formula  space group  case  method  remark  result
diffusion of sulfur in bulk ruthenium  -  -  r2SCAN meta-GGA  this method missed its lab check  S_Ru–V_Ru pair migration barrier 1.63 eV; migration barrier of the S interstitial or interstitialcy 0.90 eV
silicon substituting for hafnium near the interface of amorphous HfO₂ on amorphous InGaZn₄O₇  -  1.2 Å deep in the a-HfO₂ layer measured from interface 1, bonded to 5 O  TASK  one site in one model; shallow levels aren't counted; includes a wider rearrangement of the stack  equilibrium charge state over the entire bandgap of amorphous InGaZn₄O₇ 0.00 e
gas-phase dissociative electron attachment e⁻ + ScH(tBu)2 → Sc(tBu)2⁻ + H  -  -  B2GP-PLYP-D3(BJ)//ωB97X-D3(BJ)  not checked against measurements  thermochemical threshold at 0 K 2.44 eV
gas-phase dissociation Ti(NHtBu)(OMe)3 → Ti(OMe)3 + NHtBu  -  -  B2GP-PLYP-D3(BJ)//ωB97X-D3(BJ)  not checked against measurements  bond strength (BDE, 0 K) 3.42 eV
Mg at the coherent interface of Cu(111) with two sheets of h-BN  -  one solute atom per 0.66 nm², matched at 1:1 surface cells, rotated by 0°, BN strained by 0.7% and 0.7%  RPBE+D4  not checked against measurements; an idealized interface, with no sites tried inside the BN; its dispersion energy is unsure; its electronic state is unsure  impurity segregation energy from substitutional solution in bulk copper, energetically most favourable site (negative if bound) -1.02 eV
NbAl₃  I4/mmm  Zn diffusion by exchange with a vacancy, on the Al sublattice, in a pair with one Al vacancy  RPBE on r2SCAN geometries  the same calculation in r2SCAN missed its lab check  E_a for diffusion at constant c_v 1.10 eV
Ge(100)-(2×1) with one SH and one H coadsorbed on each dimer in a non-alternating arrangement along the row  -  Cl atom (in Cl3Ti; bonded to Ti; accepting an H bond from S; one of 3 alike) of the adsorbed product of the step S-H* + TiCl4 → S-TiCl3* + HCl, surface concentration Γ = 0.78 nm⁻²  HSE06 ΔSCF on r2SCAN+rVV10 geometries  its lab check passed, but had no case like this; the product may have lower forms; less sure, as electrons probably drifted into a level that the hole pulls down  E_B(Cl 2p3/2) (adsorbate-free surface E_vac = 0, calibrated to one experimental line) 204.22 eV
the reaction Rh(cyclo[C(CH2)CHCHCHCH])(chd)* → Rh(chd)* + cyclo[C(CH2)CHCHCHCH]* on Rh(100)  -  chd: 1,3-cyclohexadiene  RPBE//rev-vdW-DF2  this method puts whole depositions too far uphill; an adsorbate's ring lies on the surface, and has nearly left its metal  surface reaction energy ΔE, each adsorbate in its own cell -0.26 eV